Calculations on a neutral Sn-on-Te antisite (site 1 of 3) in Pb5SnSe3Te3 (space group Cm) (36-atom cell) with N12 (remark: doubtful: the moment doesn't fit the electron count, so bands are partly filled on this k-mesh) yield a total spin magnetic moment of the cell of 0.637 μ_B and a largest atomic spin magnetic moment of 0.087 μ_B.

With r²SCAN, we obtain for P at the O position (site 3 of 3) in orthorhombic SiO2 (space group Ama2) (substitution level 1/24) a total spin magnetic moment of the cell of 1 μ_B and a largest atomic spin magnetic moment of 0.444 μ_B.